First-principles data

Q: What does transition-state theory on rev-vdW-DF2//r2SCAN+rVV10 give for the reaction MoCl5 → MoCl4* + Cl* at a full inhibitor layer of octylphosphonic acid (bound by OctPO3H2 → PC8H18O3* + ½ H2; 5.0 per nm²), less one molecule per cell, on clean (100) surface of TiN (1.78 nm² surface unit cell, gas-phase pressure of 10 Pa) (remark: not checked against measurements; a product has no bond to the surface, and might desorb; an unconfirmed saddle; each molecule is taken to wait as the bound ion; with estimated vibrations)?
A: The log10 of the backward rate constant (s⁻¹) at 400 °C is 6.2.

Q: What does transition-state theory on rev-vdW-DF2//r2SCAN+rVV10 give for the reaction RuO4 → RuO3* + O* at a full inhibitor layer of benzenethiol (bound by PhSH → C6H5S* + ½ H2; 1.9 per nm²) on Ru (0001), bare (1.57 nm² surface unit cell, gas-phase pressure of 10 Pa) (remark: not checked against measurements; an unconfirmed saddle; its electronic state is in doubt; the inhibitors move aside, over an unknown barrier; with estimated vibrations)?
A: The log10 of the backward rate constant (s⁻¹) at 250 °C is 5.1 and the base-10 logarithm of the reactive sticking coefficient, 250 °C is 0.0.

Q: What does transition-state theory on r2SCAN+rVV10 give for the reaction [C7H15F3NSi]* + MoCl5 → Cl* + [C7H15F3NSi]MoCl4* at a full inhibitor layer of (dimethylamino)dimethyl(3,3,3-trifluoropropyl)silane (bound by SiMe2(C2H4CF3)(NMe2) → SiC7H15NF3* + ½ H2; 2.0 per nm²) on Mo (110), bare (1.54 nm² surface unit cell, gas-phase pressure of 10 Pa) (remark: not checked against measurements; from a constrained structure, not a true saddle; the top may be a constrained point on the way into the layer; with estimated vibrations)?
A: The log10 of the backward rate constant (s⁻¹) at 400 °C is -11.0 and the base-10 logarithm of the reactive sticking coefficient, 400 °C is 0.0.

Task: estimate the transition-state theory on rev-vdW-DF2//r2SCAN+rVV10 result for the reaction Hf(MeCp)2Me2 → C14H19Hf* + H* (by C-H scission; Hf(MeCp)2Me2 = dimethylbis(methylcyclopentadienyl)hafnium) on clean TiSi2(001) with the C54 structure (1.57 nm² surface unit cell, gas-phase pressure of 10 Pa) (remark: this method missed its lab check on sticking probabilities; other bonds change too; the slab has a lower form).
Answer: log10 of the backward rate constant (s⁻¹) at 250 °C 12.7

Q: What does transition-state theory on HSE06-D3(BJ)//r2SCAN+rVV10 give for the reaction SiH3Cl → SiH3* + Cl* on amorphous HfO2 with 6.7 OH/nm² (1.19 nm² surface unit cell, gas-phase pressure of 10 Pa) (remark: r2SCAN+rVV10 missed its lab check on sticking probabilities; a lower path may exist; an adduct forms first, over the path's highest saddle; one patch of a glass that a learned potential made; other bonds change too)?
A: The log10 of the backward rate constant (s⁻¹) at 250 °C is 4.1.

Q: What does transition-state theory on rev-vdW-DF2//r2SCAN+rVV10 give for the reaction Ta(NMe2)5 → Ta(NMe2)4* + NMe2* (Ta(NMe2)5 = pentakis(dimethylamido)tantalum) at a full inhibitor layer of acetic acid (bound by AcOH → C2H3O2* + ½ H2; 5.2 per nm²), less one molecule per cell, on bare cubic TaN(100), distorted (1.54 nm² cell, gas at 10 Pa) (remark: not checked against measurements; a product has no bond to the surface, and might desorb; from a constrained structure, not a true saddle; its electronic state is in doubt; the ideal slab's distortion is peculiar to this cell; with estimated vibrations)?
A: The log10 of the backward rate constant (s⁻¹) at 250 °C is -1.9.

Q: What does transition-state theory on r2SCAN+rVV10 give for the reaction C7H5O2* → C7H5O* + O* at a full inhibitor layer of benzoic acid (bound by PhCOOH → C7H5O2* + ½ H2; 5.4 per nm²) on bare Cu(111) (1.48 nm² cell) (remark: this method missed its lab check on layers' densities and losses; other bonds change too; the products may lie far above their lowest places; with estimated vibrations)?
A: The log10 of the backward rate constant (s⁻¹) at 250 °C is 9.6.

Q: What does transition-state theory on r2SCAN+rVV10 give for the reaction [C4H9S]* + MoCl5 → Cl* + [C4H9S]MoCl4 at a full inhibitor layer of butanethiol (bound by BuSH → C4H9S* + H*; 3.6 per nm²) on bare CoSi2(111), ending in a Si-Co-Si trilayer (1.10 nm² cell, gas at 10 Pa) (remark: not checked against measurements; each molecule is taken to wait as the bound ion; other bonds change too; with estimated vibrations)?
A: The log10 of the backward rate constant (s⁻¹) at 400 °C is 2.9, the −k_B d ln k_des/d(1/T) of the gaseous product at 400 °C is 1.60 eV, the log10 of the pre-exponential factor for product desorption in s⁻¹ at 400 °C is 20.7 and the log10 of the first-order rate constant for desorption of the gaseous product in s⁻¹ at 400 °C is 8.7.

Task: estimate the transition-state theory on rev-vdW-DF2//r2SCAN+rVV10 result for the reaction Ru(EtCp)* + H2 → RuH* + EtCpH on Si(100)-(2×1), with one H on each dimer atom, carrying the product of Si-H* + Ru(EtCp)(dmpd) → Si-Ru(EtCp)* + Hdmpd (1.18 nm² surface unit cell, gas-phase pressure of 10 Pa) (remark: not checked against measurements; other bonds change too; the reference surface relaxed to a lower form; the saddle may be that of another motion).
Answer: log10 of the backward rate constant (s⁻¹) at 250 °C 3.6

Q: What does transition-state theory on optB88-vdW//r2SCAN+rVV10 give for the reaction MoO2Cl2 → MoO2Cl2* (between the inhibitors) at a full inhibitor layer of butanethiol (bound by BuSH → C4H9S* + ½ H2; 6.1 per nm²), less one molecule per cell, on W (110), bare (1.48 nm² surface unit cell, gas-phase pressure of 10 Pa) (remark: not checked against measurements; from a constrained structure, not a true saddle; the inhibitors move aside, over an unknown barrier; the reference layer relaxed to a lower form; the top may be a constrained point on the way into the layer; with estimated vibrations)?
A: The log10 of the backward rate constant (s⁻¹) at 400 °C is -11.4 and the base-10 logarithm of the reactive sticking coefficient, 400 °C is -0.2.

Q: What does transition-state theory on rev-vdW-DF2//r2SCAN+rVV10 give for the reaction [C6H5N]H* + Ru(EtCp)2 → [C6H5N]Ru(EtCp)* + EtCpH (Ru(EtCp)2 = bis(ethylcyclopentadienyl)ruthenium) at a full inhibitor layer of aniline (bound by aniline → C6H6N* + H*; 2.7 per nm²), less one molecule per cell, on bare a-Al2O3 (1.11 nm² surface unit cell, gas-phase pressure of 10 Pa) (remark: not checked against measurements; one patch of a glass that a learned potential made; with estimated vibrations)?
A: The log10 of the backward rate constant (s⁻¹) at 250 °C is 0.8, the −k_B d ln k_des/d(1/T) of the gaseous product at 250 °C is 0.61 eV, the log10 of the first-order rate constant for desorption of the gaseous product in s⁻¹ at 250 °C is 12.1 and the base-10 logarithm of the reactive sticking coefficient, 250 °C is -29.0.

Q: What does transition-state theory on r2SCAN+rVV10 give for the reaction O-H* + Ru(tmm)(CO)3 → O-Ru(CO)3(tmm·H)* (Ru(tmm)(CO)3 = tricarbonyl(trimethylenemethane)ruthenium) at a full inhibitor layer of butanethiol (bound by BuSH + OH* → C4H9S* + H2O; 5.7 per nm²), less one molecule per cell, on model of the native oxide film on cobalt, wurtzite CoO(0001) with bridging OH at a surface density of 5.7 nm⁻² (1.40 nm² surface unit cell, gas-phase pressure of 10 Pa) (remark: not checked against measurements; a higher saddle may lie on the way; from a constrained structure, not a true saddle; other bonds change too; with estimated vibrations)?
A: The log10 of the backward rate constant (s⁻¹) at 250 °C is -2.3.